[r²SCAN] ZrHfO₄ [#7], V_O-Ga_Hf associate, 2Hf+1Zr-coordinated O site (mean 2.11 Å), net spin polarization 0 μB in the +1 charge state and 1 μB in the 0 charge state, +1 state taken in its metastable configuration (remark: one charge is never the lowest (negative U); such energies were too low in their lab check): vertical PL energy, conduction band electron captured by the defect at q = +1 = 0.15 eV, vertical photoionization energy for electron emission from charge state 0 = 2.59 eV
[ωB97M-V//r²SCAN+rVV10] non-crystalline HfF₄, ligand transfer F* + SnCl4 → Cl* + SnFCl3, which hands Cl to a top Hf atom (originally bonded to 6 F), 1.39 nm² surface cell (remark: not checked against measurements; one site of one small amorphous model): adsorption energy of the reactant in the initial state, negative when bound = -0.86 eV, reaction energy at infinite separation of both reactants and products = 0.53 eV, reaction energy from the separated reactants to the adsorbed products, before desorption = -0.51 eV, E_des(product) = 1.04 eV
[rev-vdW-DF2//r²SCAN+rVV10] β-Ga₂O₃(010) hydroxylated to 5.8 terminal OH and 5.8 bridging OH per nm², etch step *Ga + *OH + HF(g) + H2O(g) → *Ga-F + H2O(g) + H2O(g) (HF turning OH into H2O, with H2O as the proton's relay), 1.37 nm² surface cell (remark: not checked against measurements; a better way to the gas may need less): combined desorption energy of the two volatile products = 1.78 eV
[PBEsol] 2H-MoS2 [P63/mmc], C on S's site next to Re on Mo's site, 2H polytype, at the measured lattice, charge -1, Cs symmetry, local vibrational mode: the highest of 3, mainly a stretch of Re-C: wave number within the harmonic approximation = 632 cm-1
[r²SCAN+rVV10] amorphous InGaZnO₄ slab bearing 6.9 OH per square nanometer of surface, band of the rock of CH2 bonded to C and N (mixed with the rock of CH3 bonded to C; the higher in wavenumber of 2 such; one mode per cell) at the reacting site before the step O-H* + O-SiH2(NEt2)* → (O)2SiH2* + HNEt2 (earlier: SiH2(NEt2)2 binds at O-H and loses NEt2 as HNEt2), cell area 1.2 nm² (remark: such values missed their lab check in r2SCAN+rVV10; one small patch, and a learned potential made the glass): wave number (harmonic) = 1223 cm-1
[HSE06] zinc-blende ZnS [#216], P_S defect, total spin moment of 1 μB in the 0 charge state and 0 μB in the -1 charge state: ΔQ (0/-1) = 2.49 amu^½ Å, peak atomic displacement for the 0/-1 charge-state pair = 0.17 Å
[r²SCAN] ScAl [Pm-3m], free-standing 0.51 nm thick (100) film, 3 atomic layers, both faces Al-terminated: geometry-optimised interlayer separation (layers 1 and 2 from the top) = 1.571 Å, geometry-optimised interlayer separation (layers 2 and 3 from the top) = 1.571 Å
[r²SCAN with HSE06 band edges + a polaron self-interaction correction] Zn₃MgSe₄ [#215], Sc_Zn defect, ordered alloy (remark: this method missed its lab check on levels): zero-phonon transition energy for hole capture by the q = 0 defect = 2.31 eV, Franck–Condon relaxation energy on hole trapping by the 0 charge state = 0.27 eV, mean phonon energy ħω for hole capture at q = 0 = 26 meV, Huang–Rhys factor S (lower bound, hole capture, q = 0) = 10.3, classical hole capture barrier from the configuration coordinate diagram (initial charge 0) = 3.79 eV, emission FWHM at room temperature for hole capture in charge state 0 = 0.29 eV